Calculated properties

rutile TiO2 with 1 Zn for Ti and 2 Ta for Ti in 16 formula units (lowest arrangement found, stress-free, space group Cm, the ideal rutile cell's axes a ≤ b, single domain at 0 K and fixed strain) was studied in PBEsol (remark: the same calculation in r2SCAN+rVV10 missed its lab check; the rutile cell can't hold a distortion that may lower it; functionals disagree on how polar it is; seems to include a switch that may be irreversible; the cell is polar, so this may be a frozen ferroelectric's response; undoped rutile TiO2 comes out much too soft), where its differential permittivity along c averaged over fields from −1 to +1 MV/cm equals 313, its ΔPc at 1 MV/cm (E ∥ c, stiffer sense) equals 14.38 μC cm⁻², its energy storage density at 1 MV/cm in the stiffer direction along the c axis equals 6.46 J/cm³, its P(1 MV/cm) − P(0) along c in the softer sense equals 40.90 μC cm⁻² and its electrostatic energy density stored under a field of 1 MV/cm applied in the softer sense of the c axis equals 10.82 J/cm³. Within RPBE on rescaled r2SCAN geometries, diffusion of interstitial S in TiAl3 (space group I4/mmm) (remark: not checked against measurements) is found to have a migration barrier for 3D diffusion without ZPE correction of 1.03 eV and a 3D diffusion barrier with r2SCAN zero-point correction of 1.00 eV. Within ωB97X-D3(BJ), the pre-reactive complex for the protonolysis reaction PtF6 + HI → PtF5I + HF in the gas phase (on the triplet surface) is found to have a scissile Pt–F bond distance of 2.00 Å, a Mayer bond order of the reaction's scissile Pt–F bond of 0.45, a scissile H–I bond distance of 1.62 Å, a Mayer bond order of the reaction's scissile H–I bond of 0.96, a d(Pt–I) for the bond formed by the reaction of 3.54 Å and a platinum-iodine bond order from Mayer analysis for the bond that the reaction forms of 0.00. A Ca-on-Al substitution neighboring a Si-on-Al substitution in AlN (most favourable atomic arrangement for each defect charge) was studied in r2SCAN (remark: the spin is unsure; the pair may not be bound; not checked against measurements), where its min eig(Pij), elastic dipole tensor, q = +2, EF − E_VBM = 0 (positive for expansion) equals 5.2 eV, its second-largest principal value of the elastic dipole tensor Pij at q = +2 with the Fermi level at the valence band edge (positive sign for expansion) equals 8.9 eV and its highest elastic dipole principal value for the defect with charge +2, Fermi level at the top of the valence band (expansion positive) equals 20.8 eV. Within PBE0-D3(BJ)/SMD//B3LYP-D4, the water-induced splitting of the Si–N linkage of SiF3-N(SiH3)2 (a molecular model of silicon nitride) in aqueous media (2 additional explicit water molecules, pure water, associative mechanism) (remark: this method missed its lab check; ωB97M-V's Si-N barriers are far below those from measured etch rates) is found to have a largest free energy barrier at 25 °C measured from the reactants or any preceding minimum of 48.1 kJ mol⁻¹ and a common logarithm of the transition-state theory (TST) rate per bond per second in pure water at 25 °C of 4.4. a freestanding (201)-oriented antipolar Pbca Hf0.5Zr0.5O2 thin film with a thickness of 12 cation layers (hkl relative to a 10.0 Å × 5.2 Å × 5.1 Å cell, alternating Hf and Zr cation planes, unpassivated) was studied in r2SCAN+rVV10 (remark: not checked against measurements; the k-mesh can miss a band edge), where its ionization energy averaged over both surfaces equals 6.11 eV, its mean electron affinity of the two faces equals 1.95 eV and its calculated band gap Eg (counting any surface states) equals 4.2 eV. Within r2SCAN on HSE06 geometries, a C-on-O substitution neighboring a Zr-on-Si substitution in low quartz (SiO2) (charge +1, spin 1/2, about C1 symmetry, nucleus: O with 1 C at 1.35 Å and 1 Si at 1.65 Å, 1.35 Å from the atom with the most spin) (remark: a lower, rearranged state exists) is found to have an oxygen-17 quadrupole coupling constant (QCC) of -9.43 MHz and a net unpaired spin inside the atomic Voronoi polyhedron of 0.126 electrons. Within HSE06, interstitial Ir in alpha-Al2O3 (space group R-3c) (charge -2, spin 1/2, about C1 symmetry, nucleus: Al with 6 O at 1.84 to 1.99 Å, 4.37 Å from the atom with the most spin) (remark: a lower, rearranged state exists) is found to have a quadrupole coupling constant CQ(²⁷Al) of -4.78 MHz, an EFG asymmetry parameter η of 0.59, a net unpaired spin inside the atomic Voronoi polyhedron of 0.011 electrons, a s-projected spin magnetization within the atom's PAW sphere of 0.004 electrons, an atomic p spin population ρp (PAW sphere) of 0.005 electrons and an atomic d spin population ρd (PAW sphere) of 0.002 electrons.